Compound & Case & Functional & Remark & Electrostatic potential difference (top vacuum minus bottom vacuum) [V] \\
\hline
HfSe2 monolayer supported on a polar α-In2Se3-like Ga2Se3 monolayer & cells: 1×1 on 1×1, polar layer: strained to match, dipole toward HfSe2, fourfold side at the interface & rev-vdW-DF2 & not checked against measurements; rough, as the gap is nearly or fully closed & 0.818 \\
polar α-In2Se3-type monolayer In2S3 carrying a GaSe-type InS monolayer on top & 1×1 on 1×1 supercell, polar layer strained to match, its dipole pointing toward the GaSe-type InS on its fourfold side & HSE06-D3(BJ) on r²SCAN+rVV10 geometries & not checked against measurements & 1.693 \\